We ran HSE06 on a Ge<sub>In</sub> center in indium aluminum arsenide InAl<sub>3</sub>As<sub>4</sub> [P-43m, #215] (an ordered alloy) and found that its shortest Ge–As separation, defect charge 0 is 2.53 angstrom, its off-center displacement of Ge (charge state 0) is 0.01 angstrom, its shortest Ge–As separation, defect charge -1 is 2.49 angstrom and its off-center displacement of Ge (charge state -1) is 1.42 angstrom.